Computed values

Q: What does LDA on r²SCAN+rVV10 geometries give for a shorted capacitor of wurtzite Al₀.₆₇Sc₀.₃₃N (0001) on W(110) and under Al(111) (8 cation planes thick, ordered alloy with zigzag chains of the rarer cation, bcc W and fcc Al strained to fit the film, abrupt single-domain model, polarized toward the top interface) (remark: the same calculation in HSE06 missed its lab check)?
A: The Φ_n (P pointing away from the interface) is 0.65 eV, the electron Schottky barrier height with polarization pointing toward the interface is 0.78 eV, the hole injection barrier at the electrode from which the polarization points away is 2.11 eV and the Schottky barrier for holes Φ_Bp (P toward the contact) is 1.97 eV.